At the WC level, Rb2V2Br3Cl3 (Pm) (remark: not the ground state) shows a net magnetic moment μ of 0.60 Bohr magnetons per atom. At the optB88-vdW level, HfSe2Te2V (P-6m2) shows a net magnetic moment μ of 0.18 Bohr magnetons per atom. According to DFT-HSE06, Ag2CuRh (P4mm) has a net magnetic moment μ of 0.22 Bohr magnetons per atom. When unstrained Co0.25Ni0.75 (alloy, fcc, Fm-3m) is measured, the saturation moment per atom is 0.876 μB (298 K). At the DFT-PBEsol level, CoNi3 (R-3m) ((0001) in-plane biaxial strain of +2.4%, no out-of-plane cell relaxation) shows a net magnetic moment μ of 0.91 Bohr magnetons per atom.